We ran r²SCAN on cubic ZrAg3NaSe4 (space group P-43m) ((111)-plane biaxial strain: +2%, cell clamped out of plane) and found that its minimum optical phonon frequency ω_min at the Γ point (imaginary modes negative) is 36.79 cm⁻¹, its mean high-frequency relative permittivity is 5.071 and its n∞ (orientational average) is 2.252.